Computed values

[PET-OMAD-S+D3(BJ) (machine-learned potential)] ordered In0.5Ga0.5As (space group No. 156): volume = 24.7 Å^3/atom
[DFT-LDA] Ge2Ga2Te5 (space group No. 160), under biaxial strain of -0.75% in the (0001) plane (remark: doubtful): electronic density of states near the Fermi level (within about 0.2 eV) = 0.275 states/eV per atom
[GGA-PBE] Ni3Sb (space group No. 166): computed E_gap = 0.00 eV
[DFT-LDA] TiMoTe4 (space group No. 187), under biaxial strain of +3% in the (0001) plane: computed E_gap = 0.00 eV